Calculated properties

| crystal | space group | system | method | remark | isotropic ¹¹⁵In hyperfine coupling a [MHz] | axial ¹¹⁵In hyperfine coupling b (A∥ = a + 2b) [MHz] |
|---|---|---|---|---|---|---|
| bixbyite In2O3 | Ia-3 | Os on In's site, charge +3, spin 1, on the In site with 6 O at a mean 2.19 Å, about C2 symmetry, nucleus: In with 6 O at 2.10 to 2.34 Å, 3.41 Å from the atom with the most spin, mean of 2 alike | PBEsol on HSE06 geometries | the isotropic part lacks core polarization | 90.5 | 4.28 |